Calculated properties

Crystal; Method; Remark; Result
atomic Pb on a single SnS₂ sheet (1T polytype, isolated adatom); r2SCAN+rVV10; -; "shortest adatom–S bond length at the global-minimum site 2.78 Å; adsorption height at the most stable site, measured from the clean surface's topmost atom 1.24 Å; q_Bader at the most stable adsorption site 0.97 e; absolute Hirshfeld spin moment of the adatom at its most stable site 0.00 μ_B"
atomic Al on a single PtS₂ sheet (1T polytype, isolated adatom); r2SCAN+rVV10; the adatom is metastable, as it's lower once it enters or rearranges the surface; "shortest adatom–S bond length at the global-minimum site 2.19 Å; adsorption height at the most stable site, measured from the clean surface's topmost atom 0.38 Å; q_Bader at the most stable adsorption site 2.29 e; absolute Hirshfeld spin moment of the adatom at its most stable site 0.03 μ_B"
a single Pt adatom on monolayer 1T-ZrS2; r2SCAN+rVV10; -; "nearest-neighbor S distance at the saddle point of the minimum-barrier hop 2.23 Å; transition-state height above the clean surface's topmost atom, for the lowest-barrier hop 0.24 Å; Bader charge in the transition state (TS) of the easiest hop -0.23 e; magnitude of the adatom's Hirshfeld spin moment at the transition state of the lowest-barrier hop 0.00 μ_B"
one Mo adatom on monolayer WS₂ stretched biaxially by 1.5%; r2SCAN+rVV10; "the adatom is metastable, as it's lower once it enters or rearranges the surface; functionals disagree on its spin"; "shortest adatom–S bond length at the global-minimum site 2.64 Å; adsorption height at the most stable site, measured from the clean surface's topmost atom 1.88 Å; q_Bader at the most stable adsorption site 0.50 e; absolute Hirshfeld spin moment of the adatom at its most stable site 4.77 μ_B"